Simulation summary

Mo4Si [R-3c] by r2SCAN -> theoretical density 9.21 g cm⁻³, energy relative to competing phases 49 meV per atom, cohesive energy 5.65 eV per atom, DOS at the Fermi level 0.60 per eV per atom
CrGe2V [P2_1] by r2SCAN -> theoretical density 7.06 g cm⁻³, energy relative to competing phases 66 meV per atom, cohesive energy 4.09 eV per atom, DOS at the Fermi level 0.55 per eV per atom
Br4CuFe [P-42c] by r2SCAN+U+rVV10 -> theoretical density 4.38 g cm⁻³
AgGaO5Si [C2/c] by r2SCAN -> theoretical density 4.26 g cm⁻³, energy relative to competing phases 57 meV per atom, cohesive energy 4.86 eV per atom
magnesioferrite (Fe2MgO4) by r2SCAN+U -> theoretical density 4.38 g cm⁻³, energy relative to competing phases 44 meV per atom [experiment: density = 4.52 g/cm³ (spinel, given as specific gravity)]
HfS6Ti2 [P-31m] by rev-vdW-DF2 -> theoretical density 4.31 g cm⁻³, energy relative to competing phases 14 meV per atom
Sr2Y2Se5 [C2/m], no spin by r2SCAN -> theoretical density 4.50 g cm⁻³, cohesive energy 4.99 eV per atom
CaTm3Mn4C4 [P-4m2] by r2SCAN -> theoretical density 6.99 g cm⁻³, energy relative to competing phases 43 meV per atom, DOS at the Fermi level 0.23 per eV per atom